Crystal	Symmetry	System	Theory	Refractive index at 546 nm (for photon energies below the direct gap)	Δn at 546 nm (for hν < direct Eg)
Li5Nb5WO18	P1	gap: HSE06, wavelength: 546, thickness: 500	r²SCAN with independent particles and HSE06's gap, at 546 nm	2.11	0.274